Q: What does r2SCAN give for neutral Al_{Ga} (next to 4 N) in Al4AsGa2N5 [Cm] (supercell of 24 atoms)?
A: The average DOS within approximately ±0.4 eV of the Fermi level is 0.030 states/eV per atom.

Q: What does HISS give for In5AlN4As2 [P3m1]?
A: The average DOS within approximately ±0.4 eV of the Fermi level is 0.101 states/eV per atom.

Q: What does PBEsol give for a neutral N interstitial in BaTa5O8 [P4/m] (28-atom cell)?
A: The average DOS within approximately ±0.4 eV of the Fermi level is 0.238 states/eV per atom.

Task: estimate the r2SCAN result for a neutral C-on-N antisite in Nb3CN2 [Immm] (30-atom cell).
Answer: average DOS within approximately ±0.4 eV of the Fermi level 0.373 states/eV per atom